{"formula": "GeSbSe3", "sg": "R-3", "xc": "rev-vdW-DF2", "volume per atom [Å3/atom]": 26.8}
{"formula": "cubic HgTe (mercury(II) telluride)", "sg": "Pa-3", "xc": "PBE", "formation energy from the elements [eV per atom]": -0.10, "experiment": "HgTe (cubic, F-43m): formation enthalpy -32.2 kJ/mol (298 K)"}
{"formula": "orthorhombic Rb₅Co₂O₇", "sg": "Cmce", "xc": "r2SCAN+U", "volume per atom [Å3/atom]": 20.2}
{"formula": "orthorhombic SrLaCuFeO₅", "sg": "Pmmm", "xc": "r²SCAN", "volume per atom [Å3/atom]": 12.7}